Calculated properties

cubic RbPbCl3 was studied in r²SCAN+rVV10, where its crystallographic density D_x equals 3.75 g/cm³, its ΔE vs. competing phases equals 91 meV per atom and its atomisation energy per atom equals 3.30 eV atom⁻¹.
Cs3Au3As2 (Cmcm, #63) was studied in r²SCAN, where its crystallographic density D_x equals 6.71 g/cm³, its ΔE vs. competing phases equals 8 meV per atom and its atomisation energy per atom equals 2.86 eV atom⁻¹.
Measurements on Re3B (Cmcm) find a density of 19.66 g/cm³ (X-ray density). Within GGA-PBE, Re3B (Pnma, #62) is found to have a crystallographic density D_x of 18.76 g/cm³, a ΔE vs. competing phases of 18 meV per atom, an atomisation energy per atom of 7.63 eV atom⁻¹ and a N(E_F) of 0.61 per eV per atom.
CsRb4Cl5 (Pmmn) was studied in r²SCAN+rVV10, where its crystallographic density D_x equals 2.91 g/cm³, its ΔE vs. competing phases equals 50 meV per atom and its atomisation energy per atom equals 3.31 eV atom⁻¹.
SrTh2I6 (P-3m1, #164) was studied in r²SCAN+rVV10, where its crystallographic density D_x equals 6.22 g/cm³, its ΔE vs. competing phases equals 64 meV per atom and its atomisation energy per atom equals 3.96 eV atom⁻¹.
Ca2Rh5B4 (Fmmm, #69) was studied in GGA-PBE, where its crystallographic density D_x equals 6.97 g/cm³, its ΔE vs. competing phases equals 3 meV per atom, its atomisation energy per atom equals 5.84 eV atom⁻¹ and its N(E_F) equals 0.40 per eV per atom.
As measured, RhAsSe (pyrite type, Pa-3) has a density of 8.16 g/cm³ (298 K, X-ray density). Within r²SCAN, RhAsSe (P213, #198) is found to have a crystallographic density D_x of 8.02 g/cm³ and an atomisation energy per atom of 4.28 eV atom⁻¹.
Within r²SCAN+rVV10, RbNbO2 (P63/mmc, #194) is found to have a crystallographic density D_x of 6.50 g/cm³, a ΔE vs. competing phases of 90 meV per atom and an atomisation energy per atom of 5.59 eV atom⁻¹.
Na4CoS4 (P-421c, #114) was studied in r²SCAN, where its crystallographic density D_x equals 2.33 g/cm³, its ΔE vs. competing phases equals 118 meV per atom and its atomisation energy per atom equals 3.22 eV atom⁻¹.
Within r²SCAN+U, Co2B2O5 (P-1, #2) is found to have a crystallographic density D_x of 4.16 g/cm³ and a ΔE vs. competing phases of 24 meV per atom.
Within r²SCAN, IrSeI (F-43m, #216) is found to have a crystallographic density D_x of 8.04 g/cm³, a ΔE vs. competing phases of 25 meV per atom and an atomisation energy per atom of 3.92 eV atom⁻¹.
Within r²SCAN+U, MnAc2GeO6 (Fm-3m, #225) is found to have a crystallographic density D_x of 8.84 g/cm³ and a ΔE vs. competing phases of 8 meV per atom.
TlTaN2 (R-3m) was studied in r²SCAN+rVV10, where its crystallographic density D_x equals 11.97 g/cm³, its ΔE vs. competing phases equals 235 meV per atom and its atomisation energy per atom equals 5.72 eV atom⁻¹.
Within r²SCAN, PbPtCl6 (F-43m, #216) is found to have a crystallographic density D_x of 4.83 g/cm³, a ΔE vs. competing phases of 24 meV per atom and an atomisation energy per atom of 2.90 eV atom⁻¹.
Within r²SCAN, SrCuSF (P4/nmm, #129) is found to have a crystallographic density D_x of 5.01 g/cm³, a ΔE vs. competing phases of -17 meV per atom and an atomisation energy per atom of 4.69 eV atom⁻¹.
RbCd2SnP3 (Ama2, #40) (spin polarization neglected) was studied in r²SCAN, where its crystallographic density D_x equals 4.44 g/cm³ and its atomisation energy per atom equals 2.60 eV atom⁻¹.
MgVMnH6 (P4/nmm, #129) (spin polarization neglected) was studied in r²SCAN, where its crystallographic density D_x equals 3.85 g/cm³, its atomisation energy per atom equals 2.72 eV atom⁻¹ and its N(E_F) equals 0.379 per eV per atom.
ScTiCu2 (Fm-3m, #225) was studied in r²SCAN, where its crystallographic density D_x equals 5.80 g/cm³, its atomisation energy per atom equals 4.25 eV atom⁻¹ and its N(E_F) equals 0.611 per eV per atom.
Within optB86b-vdW, TlOCl (P4/nmm) is found to have a crystallographic density D_x of 8.12 g/cm³, a ΔE vs. competing phases of 75 meV per atom and a N(E_F) of 0.12 per eV per atom.
Within GGA-PBE, Na5MgSiAs (P-6m2, #187) is found to have a crystallographic density D_x of 2.05 g/cm³, a ΔE vs. competing phases of 26 meV per atom, an atomisation energy per atom of 2.02 eV atom⁻¹ and a N(E_F) of 0.00 per eV per atom.
Within r²SCAN+rVV10, BeP2O6 (Fdd2) is found to have a crystallographic density D_x of 1.95 g/cm³, a ΔE vs. competing phases of 42 meV per atom and an atomisation energy per atom of 5.62 eV atom⁻¹.
Fe(SO4)F (C2/c) was studied in r²SCAN+U, where its crystallographic density D_x equals 3.42 g/cm³ and its ΔE vs. competing phases equals -6 meV per atom.
Within r²SCAN, MgCu (Pm-3m, #221) is found to have a crystallographic density D_x of 4.81 g/cm³, a ΔE vs. competing phases of 50 meV per atom, an atomisation energy per atom of 2.86 eV atom⁻¹ and a N(E_F) of 0.28 per eV per atom.
Within r²SCAN+rVV10, KCu3Te3 (Fmmm, #69) is found to have a crystallographic density D_x of 5.52 g/cm³, a ΔE vs. competing phases of 3 meV per atom, an atomisation energy per atom of 3.35 eV atom⁻¹ and a N(E_F) of 0.31 per eV per atom.